Computed values

| Compound | Symmetry | System | Method | Remark | ²⁵Mg Fermi contact term a_iso [MHz] | Anisotropic ²⁵Mg hyperfine coupling constant b (A∥ = a + 2b) [MHz] |
|---|---|---|---|---|---|---|
| MgO | Fm-3m | Hg on Mg's site, charge +1, spin 1/2, about D4h symmetry, nucleus: Mg with 6 O at 1.99 to 2.12 Å, 4.28 Å from the atom with the most spin, mean of 2 alike | HSE06 hybrid DFT | the isotropic part lacks core polarization | 0.53 | 0.02 |